DFT results

1. PbTi$_{0.25}$Ge$_{0.75}$O$_{3}$/LaAl$_{0.25}$Sc$_{0.75}$O$_{3}$ on CaZr$_{0.75}$Ti$_{0.25}$O$_{3}$(001): a dielectric-dependent hybrid + SOC valence band offset of the first layer with respect to the second layer 0.915 eV, calculated energy gap of the first layer 2.429 eV, calculated energy gap of the second layer 6.298 eV